formula  functional  permanent electric dipole moment (μ) [D]
gaseous Zr(NH2)F3  ωB97X-D3(BJ)  2.53